Computed values

Q: What does r2SCAN give for Ca4ScHf3As8 (space group R-3m)?
A: The average Bader volume per Ca atom is 13.7 Å3, the average Bader volume per Sc atom is 11.2 Å3, the average Bader volume per Hf atom is 14.3 Å3 and the average Bader volume per As atom is 32.2 Å3.